{"formula": "orthorhombic CaZrO3", "sg": "Pnma", "xc": "RPBE", "isotropic shear modulus [GPa]": 83.7, "isotropic Young's modulus [GPa]": 209, "isotropic Poisson's ratio": 0.250, "elastic constant C11 [GPa]": 266, "elastic constant C12 [GPa]": 77.2, "elastic constant C13 [GPa]": 96.0, "expt.": "Young's modulus = 180 GPa (ceramic)"}
{"formula": "Rb2CuCl4", "sg": "Cmce", "xc": "vdW-DF-cx", "formation energy [eV/atom]": -1.5}